Computed values

MgTiF6 (Fm-3m) by r2SCAN meta-GGA → low-frequency dielectric constant 6.0
Li2Ga2S3Se (C2, No. 5), +4.5% [001]/[010] shear strain by GGA-PBEsol → low-frequency dielectric constant 8.1
Fr2NaScBr2Cl4 (I4/mmm, No. 139), fixed Fr2AgScBr2Cl4 cell by r2SCAN meta-GGA → low-frequency dielectric constant 7.3
cubic CdS (F-43m, No. 216), uniaxial strain ∥ [111]: +1.6% by DFT-LDA (remark: doubtful) → low-frequency dielectric constant 9.8 [expt.: unstrained CdS (P63mc): static permittivity 9.53 (compressional-mode transducer orientation)]